Calculated properties

KCoS2 (R3m) by PET-OMat-S (machine-learned potential) => formation energy from the elements -0.6 eV per atom
cobalt disilicide (CoSi2) (P4/mmm) by r2SCAN meta-GGA => formation energy from the elements -0.3 eV per atom; vs expt.: CoSi2 (Fm-3m): formation enthalpy = -102.9 kJ/mol, or -0.3555 eV/atom
AuAlS2 (I-42d) by mBEEF => formation energy from the elements -0.7 eV per atom
GaSbSe4 (P-42c) by optB88-vdW => formation energy from the elements -0.2 eV per atom
Hf2Zr2O (P4/mmm) by DFT (PBEsol) => formation energy from the elements -1.1 eV per atom
Ti2Nb2CN3 (P4mm) by DFT (PBEsol) => formation energy from the elements -1.4 eV per atom
CuAgZnSiSTe3 (P1) by optB88-vdW => formation energy from the elements -0.2 eV per atom
Ga3PAs2 (P63mc) by r2SCAN meta-GGA => formation energy from the elements -0.5 eV per atom
Al3Ga2As5 (Imm2) by DFT (PBEsol) => formation energy from the elements -0.4 eV per atom
KInO2 (P-3m1) by DFT (PBEsol) => formation energy from the elements -1.6 eV per atom
Zr3Zn (Pm-3n) by r2SCAN-L => formation energy from the elements -0.1 eV per atom
In3GaAlSb5 (R3m) by AM05 (remark: doubtful: it includes the strain energy of another functional's geometry) => formation energy from the elements -0.1 eV per atom
Ti3Te (P6_3/mmc) by r2SCAN meta-GGA => formation energy from the elements -0.3 eV per atom
Ga3AlNAs3 (Pm) by SOGGA11 => formation energy from the elements -0.3 eV per atom
FeTeSe (Pmn2_1) by r2SCAN meta-GGA (remark: doubtful: two programs disagree under PBEsol) => formation energy from the elements -0.2 eV per atom
Ti3GaN (P4/mbm) by WC (remark: doubtful: it includes the strain energy of another functional's geometry) => formation energy from the elements -1.2 eV per atom